[r2SCAN with HSE06 band edges] Pr₂MoB₂O₉ [P-1], magnesium at the praseodymium position (Mg_Pr), site 2i at 0.13 0.42 0.31, in the growth that favours it most: formation energy with Fermi level in mid gap = 1.86 eV
[r2SCAN] PbSb2O6-type strontium metaantimonate: calculated least direct gap with spin-orbit coupling = 4.02 eV
[r2SCAN] K₂In₂B₂P₄O₁₆(OH)₂(011) slab [P-1], top layer O, then K, from the bulk band edges: ionization potential = 7.27 eV
[r2SCAN+rVV10 with HSE06 band edges] Cu₂MgSnTe₄ [I-4], tin-on-magnesium antisite defect (Sn_Mg), in the growth that favours it most (remark: further charges may be stable): formation energy with Fermi level at valence band top (charge +2) = 0.07 eV, formation energy with Fermi level at valence band top (charge +1) = 0.41 eV, formation energy with Fermi level at valence band top (charge 0) = 1.08 eV
[r2SCAN with HSE06 band edges] LuNbO4 [P2/c], interstitial Lu, in the growth that favours it most: formation energy with Fermi level in mid gap = 1.81 eV
[r2SCAN] VPd2 [Immm], (001) surface, ending in Pd over V: outer atoms move out from slab middle (Pd) = 0.00 Å
[r2SCAN] FePSe(001) slab [P2₁/c], top layer P, then Se, from the bulk band edges: electron affinity = 5.04 eV
[r2SCAN+rVV10 with HSE06 band edges] B1 lead telluride, lead-on-tellurium antisite defect (Pb_Te): emission width at 300 K (hole capture at charge +3) = 0.22 eV
[r2SCAN] La₆FeCoIn₂(101) slab [I4mm], top layer La₃In, then Fe: work function = 2.92 eV
[r2SCAN+rVV10 with HSE06 band edges] PdGeS₃ [C2/m], antimony at the germanium position (Sb_Ge): emission width at 300 K (hole capture at charge 0) = 0.34 eV
[r2SCAN] 6H-perovskite Ba₃MgIr₂O₉: volume = 13.6 Å³/atom
[r2SCAN] CaZrSiO₅(100) slab [C2/c], top layer O, then O and CaZrSiO: outer atoms move out from slab middle (O) = -0.10 Å
[r2SCAN+U+rVV10] CdI2-type cobalt(II) bromide(10-10) slab, top layer Br, then Co: moment within spheres of topmost atoms (Co) = 2.64 μB
[r2SCAN with HSE06 band edges] TeSeO₄ [Cc], hydrogen interstitial (Hᵢ): transition level above valence band (+1/-1) = 2.64 eV, transition level below conduction band (+1/-1) = 1.55 eV
[r2SCAN] Pd₂Ag(103) slab [I4/mmm], top layer Pd₂Ag, then Pd₂Ag: outer atoms move out from slab middle (Pd) = -0.05 Å, outer atoms move out from slab middle (Ag) = 0.07 Å
[HSE06] AgGa₂AsSe₂ [I-4m2], silicon at the gallium position (Si_Ga): transition level above valence band (+1/0) = 0.90 eV, transition level below conduction band (+1/0) = 0.01 eV